Computed values

r²SCAN run on Fe2Co3Ga (space group P-3m1) finished: formation energy = -0.2 eV per atom
r²SCAN+rVV10 run on Pd2BiTe (space group P-6m2) finished: formation energy = -0.4 eV per atom
r²SCAN run on Ca2Ni2H5 (space group P4/mmm) finished: formation energy = -0.5 eV per atom
r²SCAN run on ScIn(BO3)2 (space group R-3) finished: formation energy = -2.8 eV per atom
r²SCAN run on Na2BaSi4 (space group Ima2) finished: formation energy = -0.2 eV per atom
r²SCAN run on AuRuTe4 (space group P2/m) finished: formation energy = -0.2 eV per atom
r²SCAN run on Mg2PN3 (space group Cc) finished: formation energy = -1.0 eV per atom
r²SCAN+rVV10 run on Bi2In3S7 (space group C2/m) finished: formation energy = -0.6 eV per atom